crystal, symmetry, functional, shear modulus [GPa], Young's modulus [GPa]
CsGdMgS3, No. 63, r²SCAN, 17, 42